Calculated properties

RhNi2Co3 (space group P4/mmm, no. 123); HSE (remark: doubtful: it relaxed to a cell whose proportions differ from the given one's by over 8%); lowest zone-center optical phonon frequency (negative if imaginary): 105.4 1/cm
MgLaNi2Bi2 (space group P-3m1); PET-OMat-S (machine-learned potential); formation energy per atom: -0.36 eV/atom
Y2AsO2 (space group I4/mmm, no. 139); r²SCAN; lattice parameter a: 3.772 Å; lattice parameter c: 12.78 Å; theoretical density: 5.204 g/cm3; average nearest-neighbour interatomic distance: 2.437 Å; mean interatomic distance between arsenic and its 20 nearest neighbouring atoms: 3.584 Å
SrGa2Bi (space group P4/mmm, no. 123), using the SrSn2Bi cell parameters; GGA-PBEsol; lowest zone-center optical phonon frequency (negative if imaginary): -61.63 1/cm
Ca2AlBiO6 (space group R3); MACE-MPA-0 (machine-learned potential); C44: 49.84 GPa; Poisson's ratio (Hill): 0.300; longitudinal wave speed cL in a polycrystal: 6.007 km/s; polycrystalline shear wave velocity: 3.211 km/s; θD from elastic constants: 451.3 K
La6LuScO2 (space group Fm-3m), +1% biaxial strain in the (001) plane; GGA-PBEsol; lowest zone-center optical phonon frequency (negative if imaginary): 48.27 1/cm
B3N2P (space group Imm2, no. 44), (100) biaxial strain, ε = +1.2%; SOGGA11; elastic strain energy: 4.809 meV per atom; mean in-plane normal stress in the tension-positive convention: 8.698 GPa
SrCaSn3O8 (space group Cm, no. 8); B3LYP; theoretical energy gap: 4.46 eV